Compound	System	Method	Shortest Ir-C distance (center to ligand) [Å]	Longest Ir-C distance (center to ligand) [Å]	C-Ir-Cp angle [degrees]	C-Ir-vtms angle [degrees]	Cp-Ir-vtms angle [degrees]
gaseous IrCp(vtms)(CO)	name: carbonyl(cyclopentadienyl)(vinyltrimethylsilane)iridium	ωB97X-D3(BJ)	1.837	2.305	134	89	137